Relaxed structures from a DFT study of O on C's site at the C core of the Lomer edge dislocation in SiC (F-43m)

They can include metastable forms and reference structures, such as a clean host or a free molecule. Learned potentials proposed many of the starting structures, and made any amorphous part.

The defect in the dipole's cell (C279OSi280), relaxed in r2SCAN:
560
Lattice="15.3561 -15.482 -1.5404 15.3562 15.482 1.5401 0 0 12.3218" pbc="T T T"
Si 15.323 -13.819 0.001
C 13.915 -12.656 0
C 16.972 -12.724 0.001
Si 15.747 -9.4 0
Si 18.83 -9.443 0
Si 12.733 -9.326 0
Si 9.713 -9.223 -0.005
C 20.434 -8.356 0
C 14.273 -8.271 0
C 17.313 -8.308 0
C 8.186 -8.195 -0.001
C 11.258 -8.224 -0.002
Si 6.656 -5.158 0.001
Si 9.733 -5.16 0
Si 12.742 -5.073 0
Si 15.746 -4.983 0
Si 18.836 -4.949 0
Si 21.988 -4.888 0
Si 25.129 -4.887 0
C 8.196 -4.175 0
C 5.187 -4.055 0.001
C 11.206 -4.058 0
C 14.175 -3.906 0
C 17.233 -3.854 0
C 20.357 -3.799 0
C 26.762 -3.783 0
C 23.572 -3.717 0
Si 7.051 -1.036 0
Si 9.351 -1.038 0
Si 4.192 -0.674 0
Si 12.219 -0.674 0
Si 22.24 -0.711 0
Si 1.148 -0.58 0
Si 15.297 -0.569 0
Si 18.49 -0.459 0
Si 28.785 -0.522 0
Si 25.643 -0.401 0
C 15.074 -14.904 1.54
Si 14.074 -11.568 1.541
Si 17.126 -11.632 1.541
C 18.761 -10.562 1.54
C 15.662 -10.493 1.54
C 12.668 -10.386 1.538
Si 8.191 -7.182 1.54
Si 11.269 -7.196 1.539
Si 14.29 -7.198 1.54
Si 17.329 -7.194 1.539
Si 20.441 -7.205 1.541
Si 23.55 -7.208 1.541
C 6.647 -6.174 1.541
C 9.738 -6.178 1.54
C 12.777 -6.126 1.539
C 15.792 -6.083 1.539
C 18.871 -6.08 1.539
C 21.996 -6.043 1.541
Si 8.198 -3.172 1.54
Si 5.262 -3.013 1.54
Si 11.137 -3.014 1.54
Si 14.059 -2.816 1.539
Si 17.13 -2.738 1.529
Si 20.286 -2.681 1.548
Si 26.866 -2.663 1.544
Si 23.574 -2.539 1.531
C 6.783 -2.046 1.54
C 9.615 -2.047 1.541
C 3.942 -1.755 1.54
C 12.46 -1.757 1.54
C 15.487 -1.663 1.539
C 18.611 -1.587 1.527
C 28.556 -1.608 1.54
C 25.362 -1.458 1.546
Si 6.243 1.439 1.541
Si 10.146 1.436 1.54
Si 3.056 1.601 1.541
Si 13.327 1.604 1.54
Si 16.403 1.685 1.543
Si 27.662 1.748 1.542
Si 22.052 2.016 1.525
C 8.189 2.409 1.54
C 4.784 2.656 1.541
C 11.595 2.659 1.54
C 14.75 2.773 1.54
C 26.37 3.026 1.536
C 23.457 3.19 1.462
Si 6.625 5.946 1.54
Si 9.753 5.947 1.541
Si 12.897 6.048 1.541
Si 15.968 6.108 1.544
Si 18.977 6.185 1.548
Si 21.997 6.28 1.54
C 8.191 7.109 1.54
C 11.299 7.132 1.541
C 14.408 7.193 1.542
C 17.443 7.237 1.543
C 20.458 7.281 1.542
Si 19.004 10.415 1.541
Si 12.917 10.539 1.541
Si 16.006 10.5 1.541
C 14.527 11.627 1.541
C 17.576 11.58 1.541
C 21.831 -1.594 1.612
Si 19.346 1.883 1.578
Si 24.826 2.083 1.56
C 17.75 2.902 1.56
C 20.629 3.146 1.588
C 22.707 1.038 3.05
C 24.339 1.038 3.035
Si 23.506 4.225 3.047
Si 15.318 -13.82 3.081
C 13.915 -12.655 3.081
C 16.971 -12.725 3.081
Si 15.748 -9.4 3.08
Si 18.83 -9.443 3.081
Si 12.733 -9.329 3.08
Si 9.712 -9.237 3.071
C 20.434 -8.356 3.081
C 14.272 -8.271 3.079
C 17.313 -8.308 3.08
C 8.191 -8.2 3.079
C 11.256 -8.231 3.074
Si 6.657 -5.158 3.081
Si 9.733 -5.161 3.081
Si 12.739 -5.075 3.08
Si 15.743 -4.983 3.077
Si 18.83 -4.956 3.082
Si 21.981 -4.887 3.081
Si 25.129 -4.889 3.085
C 8.196 -4.175 3.081
C 5.187 -4.055 3.081
C 11.204 -4.059 3.08
C 14.171 -3.907 3.079
C 17.23 -3.85 3.073
C 20.345 -3.813 3.086
C 26.757 -3.788 3.08
C 23.577 -3.715 3.083
Si 7.047 -1.036 3.081
Si 9.346 -1.038 3.081
Si 4.186 -0.673 3.081
Si 12.207 -0.675 3.08
Si 1.135 -0.58 3.081
Si 15.259 -0.576 3.079
Si 18.37 -0.501 3.073
Si 28.744 -0.516 3.082
Si 21.557 -0.416 3.064
Si 25.558 -0.379 3.085
C 5.905 0.379 3.08
C 10.485 0.378 3.081
C 2.806 0.517 3.081
C 13.581 0.52 3.08
C 16.666 0.59 3.077
C 19.749 0.711 3.063
C 27.332 0.672 3.083
Si 8.19 3.579 3.081
Si 4.911 3.762 3.081
Si 11.467 3.765 3.081
Si 14.598 3.864 3.083
Si 17.625 3.962 3.1
Si 20.575 4.146 3.108
Si 26.472 4.085 3.08
C 6.598 4.782 3.081
C 9.779 4.784 3.081
C 12.966 4.93 3.082
C 16.044 5.023 3.09
C 19.027 5.148 3.1
C 25.041 5.222 3.057
C 22.016 5.265 3.075
Si 11.298 8.281 3.082
Si 14.403 8.302 3.082
Si 17.441 8.3 3.084
Si 20.462 8.301 3.083
C 9.754 9.442 3.082
C 12.866 9.415 3.081
C 15.944 9.411 3.082
C 18.958 9.37 3.082
Si 14.654 12.725 3.082
Si 17.704 12.664 3.081
C 16.282 13.816 3.081
C 15.07 -14.905 4.621
Si 14.075 -11.568 4.621
Si 17.125 -11.632 4.621
C 18.76 -10.562 4.621
C 15.662 -10.493 4.621
C 12.67 -10.385 4.621
Si 8.194 -7.186 4.621
Si 11.265 -7.204 4.62
Si 14.288 -7.199 4.62
Si 17.326 -7.196 4.621
Si 20.438 -7.206 4.621
Si 23.548 -7.21 4.622
C 6.65 -6.175 4.621
C 9.739 -6.179 4.621
C 12.772 -6.131 4.62
C 15.789 -6.082 4.619
C 18.865 -6.082 4.622
C 21.993 -6.043 4.622
Si 8.195 -3.172 4.621
Si 5.258 -3.012 4.621
Si 11.132 -3.015 4.621
Si 14.048 -2.82 4.62
Si 17.105 -2.753 4.617
Si 20.259 -2.678 4.617
Si 26.837 -2.668 4.62
Si 23.547 -2.555 4.615
C 6.779 -2.046 4.621
C 9.611 -2.047 4.621
C 3.937 -1.755 4.621
C 12.452 -1.757 4.621
C 15.47 -1.666 4.62
C 18.567 -1.604 4.616
C 28.534 -1.609 4.621
C 21.771 -1.494 4.625
C 25.32 -1.483 4.62
Si 6.241 1.438 4.621
Si 10.146 1.437 4.621
Si 3.053 1.6 4.621
Si 13.33 1.603 4.62
Si 16.415 1.673 4.62
Si 19.428 1.772 4.62
Si 27.653 1.753 4.623
Si 22.232 2.063 4.609
Si 24.823 2.069 4.611
C 8.19 2.409 4.621
C 4.783 2.656 4.621
C 11.597 2.659 4.621
C 14.761 2.767 4.621
C 17.806 2.85 4.622
C 26.378 3.033 4.618
C 20.694 3.059 4.623
C 23.528 3.293 4.608
Si 6.625 5.945 4.621
Si 9.755 5.946 4.621
Si 12.901 6.047 4.622
Si 15.972 6.108 4.627
Si 18.982 6.188 4.631
Si 22.01 6.272 4.62
C 8.191 7.108 4.621
C 11.301 7.131 4.622
C 14.411 7.193 4.624
C 17.447 7.239 4.628
C 20.468 7.277 4.622
Si 19.004 10.416 4.622
Si 12.915 10.538 4.621
Si 16.004 10.502 4.622
C 14.523 11.628 4.622
C 17.575 11.581 4.621
Si 15.318 -13.82 6.16
C 13.915 -12.655 6.16
C 16.97 -12.725 6.161
Si 15.747 -9.4 6.161
Si 18.829 -9.444 6.161
Si 12.733 -9.328 6.162
Si 9.712 -9.236 6.171
C 20.433 -8.357 6.161
C 14.272 -8.27 6.162
C 17.311 -8.309 6.161
C 8.191 -8.199 6.162
C 11.256 -8.23 6.167
Si 6.656 -5.158 6.161
Si 9.732 -5.162 6.161
Si 12.736 -5.077 6.16
Si 15.737 -4.987 6.161
Si 18.823 -4.954 6.161
Si 21.969 -4.888 6.161
Si 25.123 -4.887 6.161
C 8.194 -4.175 6.161
C 5.186 -4.055 6.161
C 11.202 -4.059 6.161
C 14.166 -3.909 6.16
C 17.22 -3.857 6.161
C 20.34 -3.799 6.161
C 26.75 -3.788 6.161
C 23.548 -3.702 6.161
Si 7.045 -1.036 6.161
Si 9.345 -1.038 6.161
Si 4.184 -0.674 6.161
Si 12.204 -0.675 6.161
Si 1.131 -0.58 6.161
Si 15.255 -0.578 6.161
Si 18.358 -0.511 6.161
Si 28.737 -0.516 6.161
Si 21.545 -0.383 6.161
Si 25.537 -0.377 6.161
C 5.903 0.379 6.161
C 10.484 0.378 6.161
C 2.804 0.517 6.161
C 13.58 0.52 6.161
C 16.666 0.585 6.161
C 19.757 0.683 6.161
C 27.327 0.67 6.161
C 22.714 1.055 6.161
C 24.349 1.052 6.161
Si 8.19 3.578 6.161
Si 4.91 3.762 6.161
Si 11.469 3.764 6.161
Si 14.606 3.86 6.161
Si 17.65 3.934 6.161
Si 20.601 4.105 6.161
Si 26.472 4.085 6.161
Si 23.531 4.261 6.161
C 6.598 4.782 6.161
C 9.781 4.783 6.161
C 12.971 4.927 6.161
C 16.061 5.009 6.161
C 19.05 5.122 6.161
C 25.061 5.245 6.161
C 22.016 5.263 6.161
Si 11.298 8.279 6.163
Si 14.402 8.304 6.162
Si 17.44 8.306 6.161
Si 20.467 8.3 6.161
C 9.752 9.439 6.164
C 12.864 9.416 6.162
C 15.942 9.415 6.162
C 18.961 9.369 6.161
Si 14.641 12.728 6.161
Si 17.698 12.666 6.161
C 16.273 13.816 6.161
C 15.073 -14.904 7.701
Si 14.074 -11.568 7.7
Si 17.125 -11.632 7.701
C 18.76 -10.562 7.701
C 15.661 -10.493 7.702
C 12.668 -10.386 7.704
Si 8.19 -7.182 7.702
Si 11.268 -7.196 7.703
Si 14.288 -7.198 7.702
Si 17.326 -7.196 7.701
Si 20.438 -7.206 7.701
Si 23.548 -7.211 7.7
C 6.646 -6.174 7.701
C 9.737 -6.178 7.702
C 12.775 -6.126 7.702
C 15.79 -6.081 7.704
C 18.866 -6.082 7.7
C 21.993 -6.043 7.7
Si 8.195 -3.172 7.701
Si 5.258 -3.013 7.701
Si 11.132 -3.015 7.701
Si 14.048 -2.82 7.702
Si 17.105 -2.753 7.705
Si 20.259 -2.678 7.705
Si 26.837 -2.668 7.703
Si 23.547 -2.556 7.707
C 6.779 -2.046 7.702
C 9.611 -2.048 7.701
C 3.937 -1.755 7.701
C 12.452 -1.757 7.701
C 15.47 -1.666 7.702
C 18.567 -1.603 7.706
C 28.534 -1.609 7.702
C 21.771 -1.494 7.697
C 25.32 -1.483 7.702
Si 6.241 1.438 7.701
Si 10.146 1.437 7.701
Si 3.053 1.6 7.701
Si 13.33 1.603 7.702
Si 16.415 1.673 7.702
Si 19.428 1.772 7.702
Si 27.653 1.753 7.699
Si 22.232 2.063 7.713
Si 24.823 2.069 7.711
C 8.19 2.409 7.701
C 4.783 2.656 7.701
C 11.597 2.659 7.701
C 14.761 2.767 7.701
C 17.806 2.85 7.7
C 26.378 3.033 7.704
C 20.694 3.059 7.699
C 23.528 3.293 7.714
Si 6.624 5.944 7.701
Si 9.755 5.945 7.701
Si 12.901 6.046 7.7
Si 15.972 6.107 7.695
Si 18.982 6.188 7.691
Si 22.01 6.272 7.702
C 8.19 7.106 7.701
C 11.302 7.129 7.701
C 14.411 7.193 7.698
C 17.447 7.239 7.695
C 20.468 7.277 7.701
Si 19.002 10.416 7.701
Si 12.911 10.539 7.701
Si 16.001 10.504 7.701
C 14.518 11.63 7.702
C 17.573 11.581 7.701
Si 15.323 -13.819 9.241
C 13.915 -12.656 9.241
C 16.972 -12.724 9.241
Si 15.747 -9.4 9.242
Si 18.829 -9.443 9.241
Si 12.732 -9.326 9.242
Si 9.712 -9.223 9.247
C 20.433 -8.356 9.241
C 14.272 -8.27 9.243
C 17.312 -8.308 9.242
C 8.185 -8.195 9.243
C 11.258 -8.224 9.244
Si 6.655 -5.158 9.241
Si 9.732 -5.16 9.242
Si 12.74 -5.073 9.242
Si 15.743 -4.982 9.246
Si 18.83 -4.956 9.24
Si 21.981 -4.887 9.241
Si 25.129 -4.889 9.237
C 8.194 -4.175 9.242
C 5.185 -4.055 9.242
C 11.204 -4.058 9.242
C 14.172 -3.905 9.243
C 17.23 -3.85 9.249
C 20.345 -3.813 9.236
C 26.757 -3.789 9.242
C 23.577 -3.716 9.239
Si 7.046 -1.036 9.242
Si 9.346 -1.038 9.241
Si 4.186 -0.674 9.242
Si 12.207 -0.675 9.242
Si 1.135 -0.58 9.242
Si 15.259 -0.576 9.242
Si 18.37 -0.5 9.249
Si 28.744 -0.516 9.24
Si 25.558 -0.379 9.237
C 5.904 0.379 9.242
C 10.485 0.378 9.242
C 2.805 0.517 9.242
C 13.581 0.52 9.242
C 16.666 0.59 9.245
C 27.332 0.672 9.239
Si 8.19 3.578 9.242
Si 4.91 3.762 9.242
Si 11.467 3.765 9.242
Si 14.599 3.864 9.239
Si 17.625 3.962 9.222
Si 20.575 4.146 9.214
Si 26.472 4.085 9.242
C 6.598 4.782 9.242
C 9.779 4.783 9.242
C 12.966 4.929 9.241
C 16.044 5.023 9.232
C 19.027 5.147 9.222
C 22.016 5.265 9.247
Si 11.298 8.279 9.239
Si 14.402 8.301 9.239
Si 17.44 8.3 9.238
Si 20.462 8.301 9.239
C 9.752 9.439 9.238
C 12.864 9.415 9.24
C 15.942 9.411 9.24
C 18.957 9.37 9.24
Si 14.641 12.727 9.242
Si 17.697 12.665 9.241
C 16.273 13.816 9.242
Si 21.557 -0.416 9.258
C 19.749 0.712 9.259
C 22.707 1.038 9.272
C 24.339 1.038 9.287
Si 23.506 4.225 9.275
C 25.041 5.222 9.265
C 21.831 -1.594 10.71
Si 19.346 1.883 10.744
C 20.629 3.146 10.734
C 15.092 -14.903 10.782
Si 14.072 -11.568 10.782
Si 17.125 -11.632 10.782
C 18.76 -10.562 10.782
C 15.66 -10.493 10.782
C 12.665 -10.386 10.782
Si 8.189 -7.18 10.782
Si 11.269 -7.193 10.782
Si 14.29 -7.197 10.782
Si 17.329 -7.194 10.783
Si 20.441 -7.205 10.781
Si 23.55 -7.208 10.781
C 6.644 -6.174 10.782
C 9.737 -6.177 10.782
C 12.777 -6.124 10.782
C 15.792 -6.082 10.783
C 18.871 -6.08 10.783
C 21.996 -6.043 10.781
Si 8.198 -3.172 10.782
Si 5.261 -3.013 10.782
Si 11.137 -3.014 10.782
Si 14.059 -2.816 10.784
Si 17.131 -2.737 10.793
Si 20.286 -2.681 10.774
Si 26.866 -2.663 10.778
Si 23.574 -2.539 10.791
C 6.782 -2.046 10.782
C 9.615 -2.047 10.781
C 3.941 -1.755 10.782
C 12.46 -1.757 10.782
C 15.487 -1.662 10.784
C 18.611 -1.587 10.795
C 28.556 -1.609 10.782
C 25.362 -1.458 10.776
Si 6.243 1.438 10.782
Si 10.146 1.436 10.782
Si 3.056 1.6 10.782
Si 13.327 1.604 10.782
Si 16.403 1.685 10.78
Si 27.662 1.748 10.78
Si 22.052 2.016 10.797
Si 24.826 2.083 10.762
C 8.188 2.409 10.782
C 4.784 2.656 10.782
C 11.595 2.659 10.782
C 14.75 2.772 10.782
C 17.75 2.902 10.763
C 26.37 3.026 10.785
Si 6.624 5.945 10.782
Si 9.753 5.947 10.781
Si 12.897 6.048 10.781
Si 15.968 6.108 10.778
Si 18.977 6.185 10.774
Si 21.997 6.281 10.782
C 8.19 7.109 10.781
C 11.299 7.132 10.781
C 14.408 7.193 10.78
C 17.443 7.237 10.779
C 20.458 7.281 10.78
Si 19.002 10.415 10.781
Si 12.915 10.537 10.782
Si 16.004 10.5 10.781
C 14.524 11.627 10.781
C 17.574 11.58 10.781
C 23.457 3.191 10.86
C 5.908 0.379 12.322
C 10.491 0.378 12.322
C 2.813 0.518 12.322
C 13.598 0.522 12.322
C 16.714 0.608 12.322
C 27.383 0.655 12.322
C 19.771 0.944 12.322
C 21.451 0.975 12.322
O 24.768 1.151 12.322
Si 8.189 3.579 12.322
Si 4.91 3.762 12.322
Si 11.464 3.766 12.322
Si 14.593 3.866 12.322
Si 17.616 3.965 12.322
Si 20.566 4.139 12.322
Si 26.465 4.092 12.322
Si 23.498 4.259 12.322
C 6.598 4.783 12.322
C 9.778 4.784 12.322
C 12.962 4.931 12.322
C 16.038 5.025 12.322
C 19.021 5.144 12.322
C 25.04 5.235 12.322
C 22 5.276 12.322
Si 11.298 8.281 12.321
Si 14.403 8.301 12.322
Si 17.44 8.299 12.322
Si 20.459 8.301 12.322
C 9.753 9.442 12.321
C 12.866 9.415 12.322
C 15.943 9.41 12.322
C 18.956 9.369 12.322
Si 14.654 12.724 12.321
Si 17.703 12.664 12.322
C 16.282 13.816 12.322
